Computed values

We ran PBEsol on CrB2 (chromium diboride) (R-3m, rhombohedral) and found that its intrinsic resistivity at 300 K is 11 μΩ cm. Experiment gives CrB2 (P6/mmm) a resistivity of 56 μΩ cm (298 K, probably sintered sample).

When ZnNi2Ti (Fm-3m, cubic) is calculated with r2SCAN, the V/N is 12 Å³/atom.